- In3Al2SbTe6 (C2/m): PET-MAD-S 1.6 (machine-learned potential) lowest ω_opt(Γ) (< 0 if imaginary) 45.69 cm⁻¹
- Cd2Zn2Se3Te (Pm, #6): r²SCAN lowest ω_opt(Γ) (< 0 if imaginary) 34.65 cm⁻¹
- IrRuGe4 (P4/mmm, #123): MACE-MPA-0 (machine-learned potential) elastic tensor component C44 24.43 GPa, VRH Poisson's ratio 0.438, polycrystalline P-wave velocity 4.177 km/s, polycrystalline transverse sound velocity 1.393 km/s, Debye temperature from elastic constants 182.4 K
- WTa2Pt (P4/mmm, #123): LDA K0 279 GPa
- Au2AgSn2 (P-3m1, #164): r²SCAN E_form -0.07 eV per atom
- Ru2ZrGe (P4/mmm, #123): HSEsol V/N 14.7 Å^3/atom
- Rb4AuBr3 (Cmmm, #65): HSE06 theoretical band gap 3.89 eV
- InAlGa2P3As (Pm): PBEsol maximum zone-centre phonon frequency ω_max of the modelled cell 425.4 cm⁻¹, enthalpy of mixing ΔH_mix from the Amm2 end members InGa3P3As and InAl3P3As -0.107 meV atom⁻¹
- Ba2BN2Br (R-3m, #166), at the lattice parameters of Ba2BN2Cl: PBEsol lowest ω_opt(Γ) (< 0 if imaginary) 41.41 cm⁻¹, direction-averaged optical dielectric constant 3.951, n∞ (orientational average) 1.988, ne − no 0.038
- HgCd3Se2Te2 (Cmm2): LDA V/N 30.3 Å^3/atom
- NbTi2Ru (P4/mmm, #123): HISS theoretical band gap 0.00 eV
- BaB2GeO6 (R-3, #148), +1.5% strain along [0001], no Poisson relaxation: r²SCAN lowest ω_opt(Γ) (< 0 if imaginary) 100.5 cm⁻¹, direction-averaged optical dielectric constant 3.086, n∞ (orientational average) 1.757, ne − no -0.088